First-principles data

optB88-vdW//rev-vdW-DF2 predicts that the dissociation of adsorbed CH3C(O)2CHC(CH3)O into adsorbed CH3C(O)2CHC(CH2)O and H on Rh(211) (remark: the same calculation in rev-vdW-DF2 missed its lab check) has an energy barrier for the surface reaction from the adsorbed initial state of 0.40 eV.